[r²SCAN] rhombohedral Sc2PO [R-3m]: nearest neighbours (Sc–O) = 2.36 Å, nearest neighbours (Sc–P) = 2.54 Å